{"formula": "4H-carborundum", "case": "C vacancy defect complexed with a C vacancy defect, most stable geometry for each charge state", "xc": "HSE06", "remark": "not checked against measurements", "transition level above the valence band top at a hydrostatic volume change of -1.5% (+2/+1) [eV]": 1.333, "transition level above the valence band top at a hydrostatic volume change of +1.5% (+2/+1) [eV]": 1.371, "transition level above the valence band top at -2% biaxial strain in the (001) plane (+2/+1) [eV]": 1.297, "transition level above the valence band top at +2% biaxial strain in the (001) plane (+2/+1) [eV]": 1.278, "transition level above the valence band top at -1% strain under uniaxial stress along [100] in the most favourable orientation (+2/+1) [eV]": 1.244, "transition level above the valence band top at +1% strain under uniaxial stress along [100] in the most favourable orientation (+2/+1) [eV]": 1.247}
{"formula": "ferroelectric orthorhombic hafnium dioxide", "case": "O vacancy defect complexed with a Hf vacancy defect, most stable geometry for each charge state", "xc": "HSE06", "remark": "the supercell may bias an open shell's anisotropy; a doubtful electronic state; not checked against measurements", "transition level above the valence band top at a hydrostatic volume change of -1.5% (-2/-3) [eV]": 5.153, "transition level above the valence band top at a hydrostatic volume change of +1.5% (-2/-3) [eV]": 5.122, "transition level above the valence band top at -2% biaxial strain in the (001) plane (-2/-3) [eV]": 5.226, "transition level above the valence band top at +2% biaxial strain in the (001) plane (-2/-3) [eV]": 5.047, "transition level above the valence band top at -1% strain under uniaxial stress along [100] (-2/-3) [eV]": 5.121, "transition level above the valence band top at +1% strain under uniaxial stress along [100] (-2/-3) [eV]": 5.153}
{"formula": "diamond cubic elemental silicon", "case": "interstitial O complexed with a substitutional N impurity, most stable geometry for each charge state", "xc": "HSE06", "transition level above the valence band top at a hydrostatic volume change of -1.5% (+1/0) [eV]": 0.394, "transition level above the valence band top at a hydrostatic volume change of +1.5% (+1/0) [eV]": 0.239, "transition level above the valence band top at -2% biaxial strain in the (001) plane in the most favourable orientation (+1/0) [eV]": 0.323, "transition level above the valence band top at +2% biaxial strain in the (001) plane in the most favourable orientation (+1/0) [eV]": 0.008, "transition level above the valence band top at -1% strain under uniaxial stress along [110] in the most favourable orientation (+1/0) [eV]": 0.212, "transition level above the valence band top at +1% strain under uniaxial stress along [110] in the most favourable orientation (+1/0) [eV]": 0.169}
{"formula": "theta-aluminium oxide", "case": "interstitial H complexed with a Mg-on-Al substitution, most stable geometry for each charge state", "xc": "HSE06", "remark": "the pair may not be bound; not checked against measurements", "transition level above the valence band top at a hydrostatic volume change of -1.5% (0/-2) [eV]": 5.025, "transition level above the valence band top at a hydrostatic volume change of +1.5% (0/-2) [eV]": 4.936, "transition level above the valence band top at -2% biaxial strain in the (001) plane (0/-2) [eV]": 5.008, "transition level above the valence band top at +2% biaxial strain in the (001) plane (0/-2) [eV]": 4.940, "transition level above the valence band top at -1% strain under uniaxial stress along [100] (0/-2) [eV]": 4.985, "transition level above the valence band top at +1% strain under uniaxial stress along [100] (0/-2) [eV]": 4.975}